First-principles data

r2SCAN run on beta-Ga2O3 in C2/m, Al substituting for Ga neighboring Ca substituting for Ga, charge state -1, at the Ga site coordinated by 6 O at 1.94–2.07 Å (remark: such values missed their lab check, which had only other elements) finished: Ga 2p EB(defective) − EB(pristine) in the initial-state picture for an atom 2.7 Å from the defect centre = -0.39 eV, Ga 2p EB(defective) − EB(pristine) in the initial-state picture for an atom 4.1 Å from the defect centre = -0.28 eV, Ga 2p EB(defective) − EB(pristine) in the initial-state picture for an atom 4.5 Å from the defect centre = -0.29 eV, Ga 2p EB(defective) − EB(pristine) in the initial-state picture for an atom 4.6 Å from the defect centre = -0.48 eV
r2SCAN run on GaP (gallium phosphide), O substituting for P neighboring Si substituting for Ga, in the q = 0 charge state (remark: such values missed their lab check, which had only other elements; one k-point can split like atoms by about 0.3 eV) finished: Ga 2p EB(defective) − EB(pristine) in the initial-state picture for an atom 2.4 Å from the defect centre = 0.48 eV, mean initial-state Ga 2p binding energy shift of 2 atoms at 2.8 Å from the defect centre, relative to the pristine crystal = 0.27 eV, initial-state P 2p core-level binding energy shift relative to the pristine crystal, averaged over 2 atoms at 3.0 Å from the defect center (lower value of 2 inequivalent site types at that distance) = 0.23 eV, initial-state chemical shift of the phosphorus 2p binding energy, referenced to the perfect lattice, for the atom with the higher value of 2 distinct kinds lying 3.0 Å from the centre of the defect = 0.40 eV, mean initial-state P 2p binding energy shift of 4 atoms at 3.7 Å from the defect centre, relative to the pristine crystal = 0.00 eV, mean initial-state Ga 2p binding energy shift of 2 atoms at 3.9 Å from the defect centre, relative to the pristine crystal = 0.04 eV